Simulation summary

Compound & Space group & System & Theory & Remark & Result & measured \\
\hline
orthorhombic Al$_3$InPAsSb$_2$ & Amm2 & - & PBEsol & - & bulk modulus B$_0$ 61 GPa & - \\
trigonal Mo$_3$SnS$_7$Te & P3m1 & - & HISS+SOC & - & density of electronic states g(E) within roughly 0.4 eV on either side of the Fermi level 0.054 states/eV per atom & - \\
rhombohedral MgZn$_4$Se$_3$Te$_2$ & R3m & (0001) biaxial strain, ε = -1% & PBEsol & - & total energy per atom referenced to zero strain 1.666 meV per atom; average in-plane stress (σ$_{xx}$ + σ$_{yy}$)/2 (tensile > 0) -1.066 GPa & - \\
trigonal CsTiO$_6$I & P312 & (0001) biaxial strain, ε = -3% & r2SCAN & without LO-TO splitting & highest phonon wavenumber at q = 0 (without LO–TO splitting) 721 cm^-1 & - \\
CdAsP & P3m1 & - & PBEsol & - & computed E$_{gap}$ 0.0 eV & - \\
Au2SnSb & R-3m & - & WC & - & density of electronic states g(E) within roughly 0.2 eV on either side of the Fermi level 0.415 states/eV per atom; Fermi-surface average of v$_F$ 10.13 10⁵ m/s & - \\
Ag2H6N2IBr & Pm & - & HSE06 & doubtful: it includes the strain energy of another functional's geometry & excess enthalpy over a mechanical mixture of P21/m AgH$_3$NBr and P21/m AgH$_3$NI 2.285 meV per atom & - \\
In4NP3 & P-4m2 & - & evGW@r2SCAN & - & computed E$_{gap}$ 0.4 eV & - \\
tetragonal Mg$_2$NiAu$_4$ & I4/mmm & - & HSEsol & - & computed E$_{gap}$ 0.0 eV & - \\
orthorhombic YNi$_3$Zn$_2$ & Cmmm & - & r2SCAN & - & volumetric mass density 7.641 g/cm³; mean nearest-neighbour distance 2.518 Å; lattice parameter along the a axis 5.041 Å; cell parameter along the b axis 8.493 Å; c-axis length 4.018 Å; ⟨d⟩ from the Zn site to its 8 NNs 2.491 Å & - \\
orthorhombic Sc$_2$TiRu$_3$Si$_3$ & Amm2 & - & r2SCAN & - & computed E$_{gap}$ 0.0 eV & - \\
tetragonal Pb$_4$SSe$_2$Te & P4mm & - & PBEsol & - & mean atomic volume 29 Å3/atom & - \\
monoclinic Ti$_2$WMoC$_4$ & P2/m & - & PET-MAD-S 1.6 (machine-learned potential) & - & Hill-averaged shear modulus G$_H$ 150.4 GPa; E$_{VRH}$ 378.6 GPa; Poisson's ratio (Voigt–Reuss–Hill average) 0.259; isotropic aggregate V$_P$ 7.327 km s⁻¹; transverse wave speed c$_T$ in a polycrystalline solid 4.179 km s⁻¹; Debye temperature (elastic) 637.4 K & - \\
tetragonal KRbMg$_2$Bi$_2$ & P4mm & - & PBEsol & - & mean atomic volume 34 Å3/atom & - \\
orthorhombic ordered Sn$_{0.6}$Ge$_{0.4}$ & Imm2 & - & GFN1-xTB (tight binding) & - & bulk modulus B$_0$ 64 GPa & - \\
tetragonal Y$_3$Zn$_2$Si & P4/mmm & lattice parameters set to Y$_3$Zn$_2$Ga values & PBEsol & without LO-TO splitting & highest phonon wavenumber at q = 0 (without LO–TO splitting) 250 cm^-1 & - \\
tetragonal HfO$_2$ & - & +4.5% strain applied along the [001] axis & LDA & - & computed E$_{gap}$ 4.6 eV & HfO2 (phase not stated): band gap = 6.0 eV (gate oxide) \\
tetragonal BeZnS$_2$ & P$\bar{4}$m2 & +1.5% strain applied along the [001] axis & r2SCAN & - & computed smallest direct gap 3.703 eV & - \\
NiTi martensite & - & +2% [100] uniaxial strain, lateral dimensions fixed & r2SCAN & without LO-TO splitting & highest phonon wavenumber at q = 0 (without LO–TO splitting) 248 cm^-1 & - \\
ZrHf2Se4Te2 & P3m1 & - & optB88-vdW & - & computed E$_{gap}$ 0.0 eV & - \\
Hf2InC & R3m & - & r2SCAN-L & - & density of electronic states g(E) within roughly 0.2 eV on either side of the Fermi level 0.236 states/eV per atom; Fermi-surface average of v$_F$ 6.264 10⁵ m/s & - \\
TiSnTe4 & I-4 & - & HISS+SOC & - & computed E$_{gap}$ 0.7 eV & - \\
monoclinic Na$_2$TlInBr$_4$ & P2/m & - & PBEsol & - & softest optical mode frequency at q = 0 (negative if unstable) 28.56 cm^-1; direction-averaged optical dielectric constant 4.149; mean long-wavelength refractive index 2.037 & - \\
trigonal ordered Sn$_{0.25}$Ge$_{0.625}$Si$_{0.125}$ & P3m1 & - & LDA & without LO-TO splitting & highest phonon wavenumber at q = 0 (without LO–TO splitting) 380 cm^-1 & - \\